First-principles data

stannite SnCoAg2S4, -0.8% isotropic strain within the (100) plane
functional: HSE
theoretical band gap: 1.5 eV